Task: estimate the a thermal average over PBEsol's bands (fitted to HSE06's) result for MgZn5O6 [Cm] (carriers: electrons).
Answer: electrons' conductivity mass on HSE06's bands 0.281 mₑ

Task: estimate the a thermal average over PBEsol's bands (fitted to HSE06's, with spin-orbit coupling) result for 2H-PbI2 [P-3m1] (carriers: electrons).
Answer: electrons' conductivity mass on HSE06's bands 0.367 mₑ

Q: What does a thermal average over PBEsol's bands (fitted to HSE06's, with spin-orbit coupling) give for NaCl-type BaTe (carriers: electrons)?
A: The electrons' conductivity mass on HSE06's bands is 0.380 mₑ.